With r2SCAN+rVV10 with HSE06 band edges, we obtain for the interface between W(110) and Al₂SiO₅(001) a φ_Bn of 3.67 eV.
With r2SCAN+rVV10 with HSE06 band edges, we obtain for an I4̄2d MgSiAs₂(100)/C2/m MnPS₃(001) heterostructure a VBO (MgSiAs₂ − MnPS₃) of 1.79 eV and a CBO (MgSiAs₂ − MnPS₃) of 0.56 eV.
With r2SCAN+rVV10 with HSE06 band edges, we obtain for a Pa3̄ RuSe₂(100)/Amm2 BaTiO₃(100) heterostructure a VBO (RuSe₂ − BaTiO₃) of 0.89 eV and a CBO (RuSe₂ − BaTiO₃) of -1.40 eV.
With r2SCAN+rVV10 with HSE06 band edges, we obtain for Fm3̄m Al(100) on a Pnma Sb₂S₃(100) substrate (remark: this method failed a lab check: a barrier's change between two metals on one substrate) a φ_Bn of 0.45 eV and a φ_Bp of 1.34 eV.
Calculations on Fm3̄m CoSi₂(110) on a Pca2₁ ZrO₂(110) substrate with r2SCAN+rVV10 with HSE06 band edges (remark: this method failed a lab check: a barrier's change between two metals on one substrate) yield a φ_Bn of 1.63 eV and a φ_Bp of 3.88 eV.
With DFT (r2SCAN), we obtain for RuB₂ on a GaN(0001̄) substrate an interfacial energy of 2.11 J m-2.
Calculations on P2₁3 RhSi(110) on top of F4̄3m GaN(110) with r2SCAN+rVV10 (remark: this method failed a lab check: work of separation) yield a work per unit area to separate the interface into two free surfaces of 2.71 J m-2.
With r2SCAN+rVV10 with HSE06 band edges, we obtain for Fm3̄m ScAs(100) on an I4/mmm SrO₂(001) substrate (remark: this method failed a lab check: a barrier's change between two metals on one substrate) a φ_Bn of 2.91 eV and a φ_Bp of 1.80 eV.
Calculations on the Ca₀.₆Y₀.₄O₁.₂/GaN insulator-semiconductor interface with DFT (r2SCAN) (remark: a learned potential made the glass) yield a density ρ of the insulating film of 3.628 g cm⁻³ and a relative permittivity of the insulating film at optical frequencies of 3.390.
Calculations on R-3m PtCoO2(0001) on Fd-3m MgIn2S4(100) with r2SCAN+rVV10 yield a shortest interfacial contact distance of 2.24 Å and an interface dipole barrier of -0.65 eV.
Calculations on ReSi on a Si(100) substrate, with interfacial S with DFT (r2SCAN) yield an interfacial energy of 1.26 J m-2.
With r2SCAN with HSE06 band edges, we obtain for Sc₃In on an AlGaN₂(0001̄) substrate (remark: this method failed its lab check) a φ_Bn of 0.35 eV and a φ_Bp of 3.83 eV.
With r2SCAN with HSE06 band edges, we obtain for a crystalline CuW/HfSiO₄ gate stack (remark: a learned potential made the glass; doubtful) a φ_Bp of 4.259 eV.
Calculations on IrSi on a Si(100) substrate, with interfacial Ga with r2SCAN with HSE06 band edges (remark: this method failed its lab check) yield a φ_Bn of 0.70 eV and a φ_Bp of 0.42 eV.
With r2SCAN+rVV10, we obtain for C2/m Nb₂Se(100) on top of P3₁21 Se(101̄0) (remark: this method failed a lab check: work of separation) a work per unit area to separate the interface into two free surfaces of 1.76 J m-2.
With r2SCAN+rVV10, we obtain for the PtSSe/W₀.₇₅Mo₀.₂₅Te₂ vdW heterojunction a binding energy per unit area of 15.80 meV/Å², a van der Waals gap of 3.684 Å and an interfacial dipole step ΔV of 0.068 eV.